Simulation summary

formula  system  method  remark  result
gas-phase reaction SiCl(CH3)3 + SiH(OSiH3)3 → SiH(CH3)3 + SiCl(OSiH3)3  second reactant: a molecular model of a hydride; surface modeled: silica  r2SCAN-D4//ωB97X-D3(BJ)  not checked against measurements  singlet TS enthalpy relative to isolated reactants (T = 298 K) 160.2 kJ/mol
Ti(HCl)NCl3 on N/Ti-terminated TiN(100)  -  rev-vdW-DF2  some starts fell apart, so it may be short-lived  minimum adsorbate–surface Ti–N distance 2.05 Å; shortest bond from adsorbate Ti to surface Ti 2.78 Å; minimum adsorbate–surface Cl–Ti distance 2.48 Å; minimum adsorbate–surface N–Ti distance 1.84 Å; d_max(Ti-Cl) within the adsorbate 2.77 Å; length of the Cl–H bond in the adsorbed state 1.31 Å
bare Ir(111)  Se atom (bonded to 3 Ir of the surface) of reacted H2Se (split into Se (on Ir) and 2 × H (on Ir)), coverage 0.98 per nm²  r2SCAN+rVV10  other products may be lower  min. Se-Ir bond length (to surface) 2.41 Å; d_max(Se–Ir) to the surface 2.45 Å; z − z(top heavy atom of the adsorbate-free surface) 1.9 Å
unimolecular gas-phase decomposition of SbBr2(NH2) to SbBr2 + NH2  -  CCSD(T)//ωB97X-D3(BJ)  not checked against measurements  bond dissociation energy (BDE) at 0 K 2.81 eV